First-principles data

When RbHgInF<sub>6</sub> (No. 149) is calculated with HSE06, the mass per unit volume is 4.712 g/cc, the average nearest-neighbor distance is 2.200 angstrom, the lattice parameter along the a axis is 5.974 angstrom, the lattice parameter c is 5.871 angstrom and the average nearest-neighbor distance at the 6-coordinate In site is 2.087 angstrom.

When MoCo6Ga (P4/mmm) is calculated with r2SCAN, the mass per unit volume is 9.813 g/cc, the average nearest-neighbor distance is 2.493 angstrom, the lattice parameter along the a axis is 4.995 angstrom, the lattice parameter c is 3.521 angstrom and the average distance between Co and its 12 nearest neighbours is 2.495 angstrom.

We ran r2SCAN on LaScTe (No. 129) and found that its mass per unit volume is 6.131 g/cc, its average nearest-neighbor distance is 3.134 angstrom, its lattice parameter along the a axis is 4.428 angstrom, its lattice parameter c is 8.604 angstrom and its average nearest-neighbor distance at the 5-coordinate La site is 3.298 angstrom.

When Ge<sub>3</sub>Pb<sub>6</sub>C (No. 160) is calculated with r2SCAN, the mass per unit volume is 7.833 g/cc, the average nearest-neighbor distance is 2.583 angstrom, the lattice parameter along the a axis is 4.385 angstrom, the lattice parameter c is 56.25 angstrom and the d<sub>avg</sub> (Pb site to first-shell neighbours) is 2.787 angstrom.

When BaReF<sub>6</sub> (No. 148) is calculated with r2SCAN, the mass per unit volume is 3.934 g/cc, the average nearest-neighbor distance is 2.038 angstrom, the lattice parameter along the a axis is 6.374 angstrom, the lattice parameter c is 15.75 angstrom and the average nearest-neighbor distance at the 6-coordinate Ba site is 2.589 angstrom.

We ran r2SCAN on BeCuAgGeS<sub>4</sub> (No. 82) and found that its mass per unit volume is 4.286 g/cc, its average nearest-neighbor distance is 2.226 angstrom, its lattice parameter along the a axis is 5.116 angstrom, its lattice parameter c is 11.29 angstrom and its average nearest-neighbor distance at the 4-coordinate S site is 2.300 angstrom.

We ran r2SCAN on BeAu<sub>2</sub>SiTe<sub>4</sub> (No. 82) and found that its mass per unit volume is 7.117 g/cc, its average nearest-neighbor distance is 2.538 angstrom, its lattice parameter along the a axis is 6.135 angstrom, its lattice parameter c is 11.67 angstrom and its average nearest-neighbor distance at the 4-coordinate Au site is 2.729 angstrom.

We ran PBEsol on ErPt5 (P6/mmm) and found that its mass per unit volume is 17.86 g/cc, its average nearest-neighbor distance is 2.721 angstrom, its lattice parameter along the a axis is 5.286 angstrom, its lattice parameter c is 4.390 angstrom and its average nearest-neighbor distance at the 18-coordinate Er site is 3.308 angstrom.

When ZrAsP (No. 129) is calculated with PBEsol, the mass per unit volume is 6.312 g/cc, the average nearest-neighbor distance is 2.672 angstrom, the lattice parameter along the a axis is 3.598 angstrom, the lattice parameter c is 8.012 angstrom and the average nearest-neighbor distance at the 9-coordinate Zr site is 2.752 angstrom.

Experiment gives RuSi (cubic) a density of 8.3 g/cm³ (from unit cell size, the other of two cubic modifications, X-ray powder diffraction). When RuSi (No. 62) is calculated with r2SCAN, the mass per unit volume is 7.986 g/cc, the average nearest-neighbor distance is 2.436 angstrom, the lattice parameter along the a axis is 5.732 angstrom, the lattice constant b is 2.964 angstrom, the lattice parameter c is 6.323 angstrom and the average nearest-neighbor distance at the 10-coordinate Ru site is 2.641 angstrom.

When ordered Rb<sub>0.5</sub>K<sub>0.5</sub>HI<sub>2</sub> (No. 23) is calculated with r2SCAN, the mass per unit volume is 3.588 g/cc, the average nearest-neighbor distance is 2.374 angstrom, the lattice parameter along the a axis is 8.126 angstrom, the lattice constant b is 8.127 angstrom, the lattice parameter c is 8.888 angstrom and the average nearest-neighbor distance at the 4-coordinate K site is 3.757 angstrom.

When ordered In<sub>0.6</sub>Al<sub>0.4</sub>As<sub>0.2</sub>Sb<sub>0.8</sub> (No. 160) is calculated with r2SCAN, the mass per unit volume is 5.072 g/cc, the average nearest-neighbor distance is 2.673 angstrom, the lattice parameter along the a axis is 4.465 angstrom, the lattice parameter c is 54.65 angstrom and the average nearest-neighbor distance at the 4-coordinate Al site is 2.673 angstrom.

When Cd2ICl5 (C2) is calculated with PBEsol, the mass per unit volume is 3.136 g/cc, the average nearest-neighbor distance is 2.477 angstrom, the lattice parameter along the a axis is 11.73 angstrom, the lattice constant b is 6.065 angstrom, the lattice parameter c is 9.065 angstrom and the β angle of the conventional unit cell is 119.7 degrees.

We ran r2SCAN on Hf<sub>2</sub>PdAg<sub>3</sub> (No. 99) and found that its mass per unit volume is 12.13 g/cc, its average nearest-neighbor distance is 2.832 angstrom, its lattice parameter along the a axis is 3.497 angstrom, its lattice parameter c is 8.814 angstrom and its average nearest-neighbor distance at the 10-coordinate Ag site is 2.897 angstrom.

In experiments on MnNi2Ga (cubic austenite, Fm-3m), the density is 8.1 g/cm³ (single crystal, composition close to stoichiometric). When MnNi<sub>2</sub>Ga (No. 123) is calculated with r2SCAN, the mass per unit volume is 8.334 g/cc, the average nearest-neighbor distance is 2.523 angstrom, the lattice parameter along the a axis is 3.837 angstrom, the lattice parameter c is 3.276 angstrom and the average nearest-neighbor distance at the 8-coordinate Ni site is 2.523 angstrom.

When Y<sub>4</sub>S (No. 166) is calculated with r2SCAN, the mass per unit volume is 4.362 g/cc, the average nearest-neighbor distance is 3.102 angstrom, the lattice parameter along the a axis is 3.723 angstrom, the lattice parameter c is 36.88 angstrom and the d<sub>avg</sub> (Y site to first-shell neighbours) is 3.500 angstrom.